Computed values

TS2 structure on the Mo–O cleavage pathway of MoO<sub>2</sub>(OH)-OMoO<sub>2</sub>OH (a molecular model of MoO<sub>3</sub>) reacting with H<sub>3</sub>PO<sub>4</sub> in water, 4 further explicit waters, etchant at 1 mol/L, a path on which the metal first binds the new group; at this point: H transfer / B3LYP-D4/C-PCM / internuclear distance of the scissile Mo–O bond to the leaving group: 2.262 Å / magnitude of the imaginary wavenumber: 631 cm-1